Task: estimate the r²SCAN result for Mo$_2$PdB$_3$ (space group Cmcm, #63).
Answer: E$_{form}$ -0.29 eV atom⁻¹

Task: estimate the r²SCAN result for Ba$_2$CaAl$_3$Si$_3$ (space group R32, #155).
Answer: E$_{form}$ -0.43 eV atom⁻¹

Q: What does GGA-PBE give for LaCuI (space group P-3m1)?
A: The E$_{form}$ is -0.82 eV atom⁻¹.

Q: What does HSEsol give for Na$_3$Tm$_5$Ag$_2$Te$_{10}$ (space group P$\bar{3}$m1, #164)?
A: The E$_{form}$ is -1.32 eV atom⁻¹.

Q: What does r²SCAN give for NbNiIr (space group Imm2)?
A: The E$_{form}$ is -0.38 eV atom⁻¹.

Q: What does r²SCAN give for Ag$_5$Fe$_3$Al$_2$S$_{10}$ (space group Pm, #6)?
A: The E$_{form}$ is -0.60 eV atom⁻¹.

Task: estimate the GGA-PBE result for ScAuGe (space group P6$_3$/mmc, #194).
Answer: E$_{form}$ -0.64 eV atom⁻¹

Task: estimate the r2SCAN+U+rVV10 result for Fe(OH)$_3$·H$_2$O (space group P1, #1).
Answer: E$_{form}$ -1.21 eV atom⁻¹

Q: What does r²SCAN give for CsRh$_2$P$_2$ (space group I4/mmm, #139)?
A: The E$_{form}$ is -0.87 eV atom⁻¹.

Task: estimate the rev-vdW-DF2 result for Si$_2$BrF$_7$ (space group Cm, #8).
Answer: E$_{form}$ -2.87 eV atom⁻¹

Q: What does r²SCAN give for NiAs$_2$ (space group Pbca, #61)?
A: The E$_{form}$ is -0.28 eV atom⁻¹.

Task: estimate the r2SCAN+U+rVV10 result for SrLaFeO$_4$ (space group I4mm, #107).
Answer: E$_{form}$ -2.93 eV atom⁻¹